DFT results

crystal & space group & functional & net magnetic moment [μB/atom] \\
\hline
Ni6KO12 & I4/m, no. 87 & r2SCAN & 0.05 \\
Sr3O6S & C2/m, no. 12 & r2SCAN & 0.00 \\